Simulation summary

crystal  space group  system  functional  Eb (positive if bound) for Lu_Hf^- + Cu_i^3+ → (Lu_Hf–Cu_i)^2+ [eV]  Eb (positive if bound) for Lu_Hf^- + Cu_i^2+ → (Lu_Hf–Cu_i)^+ [eV]  Eb (positive if bound) for Lu_Hf^- + Cu_i^+ → (Lu_Hf–Cu_i)^0 [eV]  Eb (positive if bound) for Lu_Hf^- + Cu_i^- → (Lu_Hf–Cu_i)^2- [eV]
monoclinic HfO2  P21/c  Lu on Hf's site next to interstitial Cu  hybrid DFT (HSE06)  0.88  0.61  0.34  0.00